{"compound": "amorphous oxide with a metal composition of In:Ga:Zn = 2:1:2", "system": "O atom (bonded to 1 In and 3 Zn; 2.63 Å from the defect) at an O vacancy holding one H (charge +1; as H on metal; the missing O was bonded to 1 Ga and 3 Zn; nearest metals Zn at 2.0 Å, Zn at 2.2 Å, Ga at 2.3 Å, Zn at 2.7 Å and Zn at 3.3 Å)", "method": "LAK on r2SCAN geometries", "remark": "such values missed their lab check; a learned potential made the glass", "¹⁷O C_Q [MHz]": 1.72}
{"compound": "silicon vacancy close to the Si(001)/HfSiO₄ interface", "system": "1.8 Å into the Si from interface 1, the upper (001) face of Si against HfSiO4, at a site bonded to 4 Si", "method": "HISS", "remark": "one site in one model; a nearby site is lower; a lower state of another sort isn't counted; the defect moves or rebonds away from this site; the same calculation in HSE06 missed its lab check", "(+2/+1) charge transition level above the Si VBM [eV]": 0.08}
{"compound": "the third intermediate in the aqueous cleavage of the Si-N bond of SiF3-N(SiH3)2 (a cluster model of silicon nitride) by HF", "system": "1 further explicit water, etchant at 1 mol/L, associative path; at this point: adduct", "method": "B3LYP-D4/C-PCM", "length of the Si–N bond to the leaving group [angstrom]": 1.985, "Si-O bond length (entering group) [angstrom]": 1.943, "bond angle between the newly attached and departing groups [°]": 86}
{"compound": "TS1 of the acid hydrolysis, with H₃O⁺ in aqueous solution, of the Si-O bond linking SiH(GeH₃)₂ and OH in a SiGe cluster model", "system": "3 further explicit waters, etchant at 1 mol/L, associative path; at this point: Si-O forms and H transfer", "method": "B3LYP-D4/C-PCM", "length of the Si–O bond to the leaving group [angstrom]": 1.808, "imaginary frequency magnitude [1/cm]": 449, "d(Si–O) of the forming bond [angstrom]": 2.378, "entering group–reaction centre–leaving group angle [°]": 168}
{"compound": "pristine platinum (111) substrate", "system": "C atom (bonded to 3 H and C) of intact adsorbed acetic acid, coverage 0.94 per nm²", "method": "r2SCAN ΔSCF on r2SCAN+rVV10 geometries", "remark": "the hole is probably overscreened in this small cell; a charge-transfer final state, so the main line may lie higher", "C 1s core-level binding energy relative to E_F (calibrated against one experimental peak) [eV]": 285.51}
{"compound": "amorphous oxide with a metal composition of In:Ga:Zn = 1:4:1", "system": "In atom (bonded to 5 O; 3.00 Å from the defect) at interstitial H (charge -1; as H on metal; nearest metals In at 1.8 Å, In at 3.0 Å, Ga at 3.1 Å, Ga at 3.2 Å and Ga at 3.2 Å)", "method": "r2SCAN meta-GGA", "remark": "such values missed their lab check, which had only other elements; a learned potential made the glass; usually not the lowest form at this charge; includes a lasting rearrangement of the glass", "¹¹⁵In NQCC (C_Q) [MHz]": 297, "EFG tensor asymmetry": 0.51}
{"compound": "a-GaZnO (Ga:Zn = 1:5)", "system": "O atom (bonded to 2 Ga and 2 Zn at 1.88 to 2.18 Å), defect-free, quenched sample 4", "method": "r2SCAN meta-GGA", "remark": "such values missed their lab check; a learned potential made the glass; the sign means little, as η is near 1", "¹⁷O C_Q [MHz]": -2.50, "EFG tensor asymmetry": 0.99}
{"compound": "CH₂ on Ru(0001) with 5.9 preadsorbed Cl atoms per nm²", "system": "1.02 nm² cell", "method": "optB88-vdW//rev-vdW-DF2", "remark": "the same calculation in rev-vdW-DF2 missed its lab check on clean surfaces", "E_form using CH₄ gas and H₂ gas as references [eV]": 0.77, "coverage-induced change in adsorption energy from the clean surface (positive if weaker) [eV]": 0.27}
{"compound": "pristine copper (111) substrate", "system": "N atom (bonded to 2 C and P; one of 3 alike) of intact adsorbed P(NMe2)3, coverage 1.14 per nm²", "method": "r2SCAN ΔSCF on r2SCAN+rVV10 geometries", "remark": "its lab check passed, but had no case like this; the hole is probably overscreened in this small cell", "N 1s core-level binding energy relative to E_F (calibrated against one experimental peak) [eV]": 399.42}
{"compound": "reaction HfH(cyclo[CCHCHCHCH])Cp(NH)Cl* → HfH(cyclo[CCHCHCHCH])CpCl* + NH* on Hf/N-terminated HfN(100)", "method": "rev-vdW-DF2", "remark": "this method missed its lab check; the barrier may be too low, as DFT didn't follow the whole path", "barrier height from the adsorbed reactant to the transition state [eV]": 2.06}
{"compound": "the second transition state in the aqueous cleavage of the Al-N bond of Al(OH)2(H2O)-NH2 (a cluster model of AlN) by HF", "system": "3 further explicit waters, etchant at 1 mol/L, a path on which the metal first binds the new group; at this point: Al-N breaks", "method": "B3LYP-D4/C-PCM", "length of the Al–N bond to the leaving group [angstrom]": 3.075, "imaginary frequency magnitude [1/cm]": 146}
{"compound": "aluminum nitride", "system": "defect pair of boron on the aluminum site and zirconium on the aluminum site, charge 0, spin 1/2, about C1 symmetry, nucleus: B with 4 N at 1.59 to 1.72 Å, part of the defect, 3.15 Å from the atom with the most spin", "method": "r2SCAN on HSE06 geometries", "C_Q(¹¹B) [MHz]": 0.56, "N↑ − N↓ in the atom's Voronoi cell [electrons]": 0.023}
{"compound": "gallium(III) phosphide", "system": "chlorine on the phosphorus site, charge 0, atom: Ga with 3 P at 2.37 to 2.65 Å, 1 Ga at 2.71 Å and 1 Cl at 2.90 Å, 2.9 Å from the defect", "method": "PBEsol ΔSCF on r2SCAN geometries", "remark": "such values missed their lab check, which had only other elements; one k-point can split like atoms by about 0.3 eV", "binding-energy shift of the Ga 2p photoemission peak from its position in the defect-free material [eV]": -0.32}
{"compound": "alpha-Al2O3", "space_group": "R-3c", "system": "C on O's site next to a vacancy of O, net spin 0 μB at charge +2 and 1 μB at charge +1, in a metastable form at charge +1", "method": "r2SCAN meta-GGA", "remark": "it has rearranged away from the named sites", "total mass-weighted distortion ΔQ (+2/+1) [amu^½ Å]": 3.03, "peak atomic displacement for the +2/+1 charge-state pair [angstrom]": 0.58}
{"compound": "a-InZnO (In:Zn = 1:2)", "system": "O atom (bonded to 1 In and 3 Zn; 2.57 Å from the defect) at an O vacancy with one H 2.5 Å away (charge -1; as H on metal; the missing O was bonded to 1 In and 3 Zn; the metals nearest to the vacant site are In at 1.6 Å, Zn at 1.8 Å, Zn at 1.8 Å, Zn at 2.1 Å and In at 3.4 Å)", "method": "r2SCAN meta-GGA", "remark": "such values missed their lab check; a learned potential made the glass; it may ionize in a larger cell; metals trap two of the electrons, and in HSE06 such forms are almost never as stable as charge +1", "¹⁷O C_Q [MHz]": 2.10, "EFG tensor asymmetry": 0.51}
{"compound": "(0001) face of β-Si₃N₄ bearing 6.0 NH₂ and 6.0 NH per 100 Å²", "system": "reaction B-N-H* + AlMe3 → B-N-AlMe2* + CH4 (next cycle's ligand exchange; following N-H* + BCl3 → N-BCl2* + HCl and then N-BCl2* + NH3 → N-BCl(NH2)* + HCl and then N-BCl(NH2)* + NH3 → N-B(NH2)2* + HCl; the grafted B is bonded to one NH of the surface), 1.50 nm² cell", "method": "HSE06-D3(BJ)//r2SCAN+rVV10", "calculated thin-slab band gap with surface states for the starting surface [eV]": 4.17, "E_HOMO (slab, vs. vacuum, before reaction) [eV]": -4.92, "lowest unoccupied energy level of the starting slab with respect to vacuum [eV]": -0.75, "calculated thin-slab E_g at the TS including surface states [eV]": 4.36, "calculated gap between the highest occupied and lowest unoccupied levels of the reacted thin slab (surface states included, any gaseous product removed) [eV]": 4.67, "top of the slab's occupied states referenced to vacuum after the step once any gaseous product has left [eV]": -5.66}
{"compound": "Ti2N", "space_group": "P42/mnm", "system": "dissolved Nb, rich limits set by the pure elements or spontaneous vacancies, ignoring other compounds", "method": "optB86b-vdW on r2SCAN geometries", "remark": "the same calculation in r2SCAN missed its lab check", "activation energy for Ti-vacancy-mediated diffusion at equilibrium under Ti-rich conditions, referenced to the most stable site [eV]": 6.50, "equilibrium activation energy for diffusion by the Ti vacancy mechanism, relative to its most stable site (N-rich limit) [eV]": 4.33}
{"compound": "amorphous oxide with a metal composition of In:Ga:Zn = 1:1:2", "system": "In atom (with a share of the trapped electrons; neighbours O at 2.14, 2.24, 2.25 and 2.50 Å; nearest metal Zn at 2.92 Å; 3.23 Å from the defect) at interstitial H (charge -1; as a hydroxyl; nearest metals Zn at 2.4 Å, Zn at 2.5 Å, Zn at 2.5 Å, Ga at 2.5 Å and Zn at 2.9 Å)", "method": "LAK ΔSCF on r2SCAN geometries", "remark": "not checked against measurements; a learned potential made the glass; it may ionize in a larger cell; metals trap two of the electrons, and in HSE06 such forms are almost never as stable as charge +1; without the cell's charged background, about 0.2 eV higher per unit of positive charge", "In 3d BE shift vs. mean In BE of the defect-free film [eV]": -1.18}
{"compound": "(CH3)3CNH2 adsorbed on Ir(111) precovered with 6.8 Cl per nm²", "system": "1.03 nm² cell", "method": "rev-vdW-DF2", "Bader charge on the adsorbate (net) [e]": 0.30, "adsorbate-induced work function change [eV]": -0.53, "wavenumber of the stiffest harmonic adsorbate mode [1/cm]": 3277}
{"compound": "RuTi", "space_group": "Pm3̄m, #221", "system": "vacancy-mediated migration of palladium, on Ru's site, paired with a vacancy of Ru", "method": "RPBE on r2SCAN geometries", "remark": "not checked against measurements; an upper bound; activation energies built on it missed their lab check", "migration barrier in all three dimensions [eV]": 3.78, "energy of the highest solute–vacancy exchange transition state above the lowest-energy solute–vacancy pair [eV]": 3.36}
{"compound": "gaseous AsMe2(OiPr)⁺", "system": "doublet, cation of: isopropoxydimethylarsine", "method": "ωB97X-D3(BJ)", "minimum center–ligand bond length r(As–C) [angstrom]": 1.911, "max. central atom-ligand distance d(As-C) [angstrom]": 1.921, "arsenic–oxygen distance [angstrom]": 1.713, "∠C–As–C [°]": 112, "smallest angle between As–C and As–O bonds at the same As atom [°]": 103, "∠(C–As–O)_max [°]": 110}
{"compound": "vapor-phase oxidative addition (OA) step Ni(CO)₃ + H₂S → NiH(SH)(CO)₃", "method": "ωB97X-D3(BJ)", "remark": "a species has a lower, rearranged form", "S(products) − S(reactants) at 298 K and 1 bar [J/(mol K)]": -137.0, "ZPE contribution to the enthalpy of reaction [kJ mol⁻¹]": 5.8}
{"compound": "an O vacancy holding one H in amorphous In-Si oxide (In:Si = 14:1)", "system": "mean over 5 sites with 4 In around the site", "method": "HSE06 hybrid DFT", "remark": "a learned potential made the glass; not checked against measurements; the RPA puts such levels lower in energy; some of its traps are shallow in r2SCAN, and may ionise in a larger cell; leaves out sites that trap nothing; at some sites another trap is over 1 eV lower", "(+1/-1) level's depth below the conduction band minimum [eV]": -1.18}
{"compound": "Nb₄N₃", "space_group": "I4/mmm, #139", "system": "silver at an interstitial site", "method": "r2SCAN meta-GGA", "remark": "not checked against measurements", "E_sol(Ag) vs. bulk Ag [eV]": 6.01}
{"compound": "bilayer of PtSSe (Se-Pt-S from the bottom) on GaS midway between AbbA BcA and AbbA CaB stacking", "system": "sites lettered from the bottom, anions in capitals, strained to a common lattice", "method": "HSE06-D3(BJ) on r2SCAN+rVV10 geometries", "remark": "not checked against measurements", "electrostatic potential jump from the vacuum below to the vacuum above [mV]": -843.8}
{"compound": "bilayer of a-Al₂O₃ on top of a-SiO₂", "system": "O atom (bonded to 1 Si at 1.60 Å and 1 Al at 1.76 Å with an angle of 131°; 5.1 Å from the defect's centre; 0.5 Å into the amorphous Al2O3 from the interface) at an O vacancy (charge 0; 2.6 Å into the amorphous Al2O3 from the interface) in a stack", "method": "HSE06 ΔSCF", "remark": "atoms' shifts narrowly missed their lab check; one small model of the interface", "O 1s CLS vs. mean BE inside defect-free a-Al₂O₃ [eV]": -0.53}
{"compound": "amorphous oxide with a metal composition of In:Ga:Zn = 1:3:6", "system": "Ga atom (bonded to 4 O; 3.92 Å from the defect) at an O vacancy (charge 0; the missing O was bonded to 4 Zn; nearest metals Zn at 1.6 Å, Zn at 1.8 Å, Zn at 1.8 Å, Zn at 2.9 Å and Zn at 3.1 Å)", "method": "r2SCAN meta-GGA", "remark": "not checked against measurements; a learned potential made the glass; with the core hole its sign may differ", "Ga 1s binding energy shift without final-state effects, relative to the Ga average in the defect-free film [eV]": -0.26, "initial-state gallium 1s core-electron binding energy minus that of the same atom without the defect [eV]": 0.01}
{"compound": "Si₀.₅Ge₀.₅(100) with Si–OH and Ge–H on every dimer, alternating between the two sides of the row", "system": "etch step (*Ge)2(*GeH)Si(OH) + H2O(g) → (*Ge)(*GeH)Si(OH)2 + *GeH (H2O breaking the Si-Ge back bond), at the Si that starts bonded to O at 1.66, Ge at 2.38, Ge at 2.39 and Ge at 2.46 Å, whose 2.39 Å bond breaks, 1.22 nm² cell", "method": "r2SCAN+rVV10", "remark": "not checked against measurements; one random arrangement of the alloy", "ΔE_ads prior to reaction (< 0 when bound) [eV]": -0.66, "energy of reaction (infinitely separated reactants to product) [eV]": -0.49, "reaction energy E_rxn of product formation at the best site located, referenced to infinitely separated reactants [eV]": -0.55}
{"compound": "an NbOI2-type monolayer of NbOFCl (Cl and F on alternate bridges, with the metals paired across Cl)", "system": "in a form with no polar shift, on the polar form's lattice", "method": "DFT-LDA", "remark": "not checked against measurements; it has no polar well", "energy relative to the polar phase [meV per 8-atom cell]": 0.09}
{"compound": "bixbyite yttrium(III) oxide", "system": "yttrium vacancy, on the Y site with 6 O neighbours at a mean 2.28 Å, net spin 0 μB at charge -1 and 1 μB at charge -2, in a metastable form at charge -2", "method": "r2SCAN meta-GGA", "remark": "one charge is never the lowest (negative U); this method missed its lab check", "(-1/-2) level relative to the valence band maximum [eV]": 0.94, "(-1/-2) level's depth below the conduction band minimum [eV]": 3.73}
{"compound": "hydroxylated monoclinic ZrO₂(1̄11) surface (4.5 bridging OH/nm²)", "system": "C atom (bonded to 2 C and F) of intact adsorbed hexafluorobutadiene, coverage 0.75 per nm²", "method": "r2SCAN+rVV10", "length of the shortest carbon–carbon bond [angstrom]": 1.33, "C-C bond length (max) [angstrom]": 1.44, "interatomic distance between bonded C and F atoms [angstrom]": 1.39, "height z (z = 0 at the top heavy atom of the adsorbate-free surface) [angstrom]": 1.6}
{"compound": "a-GaZnO (Ga:Zn = 2:1)", "system": "O atom (of those within 4 Å) whose 1s level changes most at an O vacancy (charge 0)", "method": "LAK with a full core hole on r2SCAN geometries", "remark": "such values missed their lab check; a learned potential made the glass; some sites include a lasting rearrangement of the glass", "E_centroid (O K-edge XAS, 528–548 eV, 1 eV broadening, calibrated to expt. ZnO peak, avg. of the 13 sites bonded to 3 Ga) [eV]": 538.77, "normalized first moment of the O K-edge XAS (528 to 548 eV, 1 eV broadening, aligned to the measured ZnO peak), averaged across the 3 sites with bonds to 1 Ga and 3 Zn [eV]": 538.39, "mean shift of the O K-edge absorption onset relative to the same atom in the defect-free structure (32 sites) [eV]": -0.33, "shift in the O K-edge onset energy relative to the same atom in the defect-free structure, lowest value among 32 sites [eV]": -1.08, "displacement of the oxygen K-edge absorption threshold energy from the same atom's defect-free value, maximum over 32 sites [eV]": 0.54, "spread (1 s.d.) of the X-ray absorption onset shift at the oxygen K edge among 32 sites [eV]": 0.41}